Simulation summary

Calculations on Ti6PtAu [Pm-3] with r2SCAN meta-GGA yield a net magnetic moment of 0.0 μB per atom.
With HSE06 hybrid DFT, we obtain for RbGdMnTe₃ [No. 63] a theoretical band gap of 2.2 eV.
Calculations on Cs2Y2ZrSe6 [C2/m] with r²SCAN+rVV10 yield a hole mass (along b) of 0.47 m_e, a hole mass (along a) of 0.48 m_e and a hole mass (normal to the ab plane) of 21 m_e.
With r2SCAN meta-GGA, we obtain for AgMnS₂ [No. 12] a plasma frequency of 1.88 eV, a rms Fermi velocity of 3.48 ×10⁵ m/s, a resistivity times mean free path of 51.5 ×10⁻¹⁶ Ω m², a lowest plasma frequency of 1.35 eV, a highest plasma frequency of 2.13 eV and a resistivity times mean free path along best axis of 38.5 ×10⁻¹⁶ Ω m².
Calculations on CoRhGe2 [Pmc21] with r²SCAN + spin-orbit coupling yield a magnetic anisotropy constant of 0.46 MJ/m³ and a magnetic anisotropy energy of 0.16 meV per magnetic atom.
Calculations on Cs2RbPu3F12 [R-3m] with r2SCAN meta-GGA yield a site moments (Pu) of 4.30 μB.
Calculations on Ag2SbBr6 [Pnnm] with r²SCAN+rVV10 yield a reflectance (450 nm) of 18 %, a reflectance (550 nm) of 17 %, a reflectance (633 nm) of 15 % and a reflectance (650 nm) of 14 %.
With r²SCAN+rVV10, we obtain for Fr₂YInBr₆ [No. 225] a field gradient Vzz (Fr) of 0.00 ×10²¹ V/m², a field gradient Vzz (Y) of 0.00 ×10²¹ V/m², a field gradient Vzz (In) of 0.00 ×10²¹ V/m², a field gradient Vzz (Br) of 9.55 ×10²¹ V/m², a field gradient's asymmetry (Br) of 0.00 and a quadrupole coupling size (Br) of 71.3 MHz.
Calculations on Na₃Sc₂NpSe₆ [No. 12] with r2SCAN meta-GGA yield a sizes of spin moments (with spin-orbit coupling, Np) of 3.54 μB.
Calculations on Tl₂Cu₂ThSe₄ [No. 12] with r²SCAN+rVV10 yield a formation energy of -0.9 eV per atom.
With r2SCAN meta-GGA, we obtain for Sr₃(BO₃)₂ [No. 167] a gap slope with pressure of 93.5 meV/GPa, a theoretical gap slope with log volume of -6.51 eV, a theoretical least direct gap slope with log volume of -7.00 eV and a hydrostatic bulk modulus of 69.6 GPa.
Calculations on KHgAlF₆ [No. 163] with HSE06 hybrid DFT yield a theoretical least direct gap of 5.28 eV, a theoretical band gap with spin-orbit coupling of 5.12 eV and a theoretical least direct gap with spin-orbit coupling of 5.12 eV.